{"compound": "Cu3Mg", "space_group": "Pmmn", "method": "r2SCAN meta-GGA", "lowest E_f (antisite pair) [eV]": 0.48}
{"compound": "Sb4Te3S3", "space_group": "Cm", "method": "G0W0 from r2SCAN", "computed QP gap at the G0W0 level [eV]": 0.29}
{"compound": "VWAsP", "space_group": "Pmn21", "system": "(011) surface", "method": "RPBE", "ΔE_O (RPBE) [eV]": -0.97}
{"compound": "lanarkite (O5Pb2S)", "method": "r2SCAN meta-GGA", "ΔH_f [eV/atom]": -1.52, "experimental value": "formation enthalpy = -1182 kJ/mol (lanarkite, 298 K)"}